Calculated properties

crystal & functional & density of states effective mass for electrons [m₀] & effective conduction band density of states (300 K) [cm⁻³] & gap to the next-higher conduction band in the same spin channel [eV] & hole effective mass [m₀] & m*_DOS,h [m₀] & valence-band effective DOS at 300 K [cm⁻³] \\
\hline
monoclinic La₂ZnMnO₆ & r2SCAN+U & 3.3 & 1.5e+20 & 0.00 & 1.6 & 1.7 & 5.7e+19 \\